Si(100)-(2×1) with every dimer capped by one NH₂ and one H, the NH₂ groups aligned on one side of the row, F atom (bonded to Si; 1.6 Å above the adsorbate-free surface's top heavy atom) of intact adsorbed SiF4, adsorbed at an areal density of 0.85/nm² | HSE06 ΔSCF on r²SCAN+rVV10 geometries (remark: its lab check passed, but had no case like this) | F 1s binding energy (referenced to the vacuum level of the adsorbate-free surface, calibrated to one measured line): 690.09 eV
monoclinic HfO₂ (space group P2₁/c, No. 14), S_O-Zr_Hf complex, charge +1, spin 1/2, on the O site with 3 Hf at a mean 2.08 Å, about C1 symmetry, nucleus: Hf with 6 O at 2.05 to 2.25 Å and 1 S at 2.43 Å, 2.43 Å from the atom with the most spin | HSE06 hybrid DFT (remark: this charge is never the stable one; the isotropic part lacks core polarization) | principal component of A(¹⁷⁷Hf) with the smallest absolute value: 4.92 MHz | principal component of A(¹⁷⁷Hf) with the second-largest magnitude: 5.64 MHz | largest-magnitude principal value of the ¹⁷⁷Hf hyperfine tensor: 14.7 MHz
WF₅ + NH₂ dissociation channel of the isolated WF₅(NH₂) molecule | CCSD(T)//ωB97X-D3(BJ) (remark: not checked against measurements) | bond dissociation energy D_0: 3.38 eV
rocksalt MgO, Oᵢ center, overall spin moment 0 μB when the defect charge is 0, 1 μB when it is -1 | r2SCAN meta-GGA (remark: one charge is never the lowest (negative U); such values missed their lab check) | reorganization energy in charge state 0, from the optimized geometry of charge state -1: 2.69 eV | electron–phonon coupling strength (Huang–Rhys factor) in charge state 0, from the geometry of charge state -1: 26 | ħω_eff, charge state q = 0, along the 0/-1 configuration coordinate: 104 meV | ħω_eff, charge state q = -1, along the 0/-1 configuration coordinate: 73 meV | emission FWHM at 0 K for hole capture in charge state -1: 0.80 eV